Calculated properties

Compound & Symmetry & Method & Result \\
\hline
InCuSn2 & P4/mmm, tetragonal & PBEsol & density of states within about 0.2 eV of the Fermi level 0.433 states/eV per atom; mean Fermi velocity 10.65 10⁵ m/s; shear modulus (Hill average) 5.06 GPa; Young's modulus (Hill average) 14.77 GPa; elastic constant C11 67.45 GPa; elastic constant C12 65.87 GPa \\
WKCsO2F4 & Cm, monoclinic & PBEsol & bulk modulus 15 GPa \\